{"compound": "CaMg2Sb2(10-11) [P-3m1] on an InN(10-10) [P6_3mc] substrate", "method": "r2SCAN+rVV10 with HSE06 band edges", "valence-band offset (CaMg2Sb2 minus InN) [eV]": 1.23, "conduction-band offset (CaMg2Sb2 minus InN) [eV]": 1.72}
{"compound": "P-3m1 MgBr2(0001) on P63/mmc WSe2(0001)", "method": "r2SCAN+rVV10", "ideal work of separation [J m-2]": 0.225, "minimum distance across the interface d_min [angstrom]": 3.67, "dipole-induced potential shift at the interface [eV]": -0.0586}
{"compound": "amorphous Hf0.8La0.2O1.9 on a GaN substrate", "method": "r2SCAN with hybrid band edges", "remark": "a learned potential made the glass", "valence band offset (hole barrier) [eV]": 1.14}
{"compound": "P6/mmm LaGa2(10-12) on Fm-3m LiF(100)", "method": "r2SCAN+rVV10 with HSE06 band edges", "remark": "this method failed a lab check: a barrier's change between two metals on one substrate", "E_c − E_F at the interface [eV]": 4.47, "E_F − E_v at the interface [eV]": 7.38}
{"compound": "film of Cr(110) on baddeleyite-structured ZrO2(001)", "method": "r2SCAN+rVV10", "remark": "this method failed a lab check: a work of adhesion's change between two substrates", "ideal work of separation [J m-2]": 2.18, "metal–substrate work of adhesion W_a (not exceeding 2σ_metal) [J m-2]": 2.18, "equilibrium contact angle [°]": 108}
{"compound": "TaON(11-1) [P2_1/c]/HfO2(11-1) [P2_1/c] interface", "method": "r2SCAN+rVV10", "ideal work of separation [J m-2]": 3.18, "minimum distance across the interface d_min [angstrom]": 1.98, "dipole-induced potential shift at the interface [eV]": 0.325}
{"compound": "La3Ti4O12", "space_group": "No. 204", "method": "r²SCAN", "V/N [Å³/atom]": 12.5}
{"compound": "Na4AlSi7ON11", "space_group": "No. 144", "method": "r²SCAN", "lattice mismatch strain on GaN(0001) (best symmetry-preserving match) [%]": 0.5, "minimum coincidence cell area A_min on GaN(0001) for misfit up to 2% [Å²]": 26, "epitaxial strain on GaN(0001) (best simple symmetry-preserving lattice match) [%]": 0.5, "epitaxial strain on GaN(0001) (best simple match) [%]": 0.5}
{"compound": "YRu2Si2", "space_group": "No. 139", "method": "r²SCAN", "V/N [Å³/atom]": 16.6}
{"compound": "Hf(0001) [P6_3/mmc]/InSe(0001) [P6_3/mmc] interface", "method": "r2SCAN+rVV10", "minimum distance across the interface d_min [angstrom]": 2.54, "dipole-induced potential shift at the interface [eV]": -0.331}
{"compound": "Fm-3m DyH2(111) on P63mc AlN(10-10)", "method": "r2SCAN+rVV10", "remark": "this method failed a lab check: work of separation", "ideal work of separation [J m-2]": 1.67}
{"compound": "KY2NiC5", "space_group": "No. 31", "system": "partner: Mg(0001)", "method": "r2SCAN+rVV10", "work of adhesion to Mg(0001) (r2SCAN+rVV10) [J m-2]": 0.40, "adhesion-to-cohesion ratio for contact with magnesium (0001) at the r²SCAN-rVV10 level": 0.28, "interfacial energy γ with the magnesium (0001) surface calculated using r2SCAN+rVV10 [J m-2]": 0.68}